r²SCAN+rVV10 predicts that Ba7Al4Ge9 (space group Fmm2) has an elongation ratio of the Wulff shape of 1.04, an equilibrium crystal shape (ECS) flatness of 1.07, a relative area of the most exposed facet family in the Wulff construction of 36 %, a weighted surface energy of the Wulff shape of 0.77 J/m2, a formation energy ΔEf for a 5 nm crystallite of -0.461 eV atom⁻¹ and a sphericity of the equilibrium crystal shape of 0.95. DFT-r2SCAN gives B82-Zr2Al an elongation ratio of the Wulff shape of 1, an equilibrium crystal shape (ECS) flatness of 1, a relative area of the most exposed facet family in the Wulff construction of 32.8 %, a weighted surface energy of the Wulff shape of 1.87 J/m2, a formation energy ΔEf for a 5 nm crystallite of -0.094 eV atom⁻¹ and a sphericity of the equilibrium crystal shape of 0.96.